Computed values

With B3PW91, we obtain for rhombohedral YGaN₂ [R3m, no. 160] a calculated band-gap energy of 2.71 eV. Calculations on NiPtTe10 [C2/m] with HSE06 yield a calculated band-gap energy of 0.00 eV.